{"compound": "Ba2B2O5", "space_group": "P21/c", "system": "at 300 K", "method": "r2SCAN", "lattice thermal conductivity κL of an individual 100 nm crystallite along the a axis [W/mK]": 1.4, "b-axis lattice thermal conductivity of a single 100 nm grain [W/mK]": 1.2, "lattice thermal conductivity along the c axis within a single 100 nm grain [W/mK]": 1.0}
{"compound": "MgMn2S4", "space_group": "P2/m", "method": "r²SCAN and HSE06", "ν of the strongest IR band [cm⁻¹]": 306, "IR intensity of the most intense mode [km/mol]": 1148, "total IR intensity [km/mol]": 3026, "highest polar LO phonon frequency [cm⁻¹]": 386}
{"compound": "BaCu₂O₄", "space_group": "I4₁/a", "method": "r2SCAN", "V/N [A^3/atom]": 13.3}
{"compound": "naumannite (Ag₂Se)", "system": "valence-band holes", "method": "r²SCAN + spin-orbit coupling", "remark": "The undoped crystal's own electrons and holes change the coefficient by 10 μV/K or more up to 10²⁰ per cm³ at 300 K, up to 10²⁰ at 600 K and up to 10²¹ at 900 K, and the second set's often at heavier doping and lower temperature too. Those values, of which some even have their sign reversed, hang on the overlap, and on giving electrons and holes the same relaxation time. r2SCAN can close a real gap. HSE06 gives these bands no gap", "absolute Seebeck coefficient S(T = 300 K) at doping level N = 1e+18 cm⁻³ [μV/K]": -27, "absolute Seebeck coefficient S(T = 300 K) at doping level N = 1e+19 cm⁻³ [μV/K]": -9, "absolute Seebeck coefficient S(T = 300 K) at doping level N = 1e+20 cm⁻³ [μV/K]": 84, "absolute Seebeck coefficient S(T = 300 K) at doping level N = 1e+21 cm⁻³ [μV/K]": 66}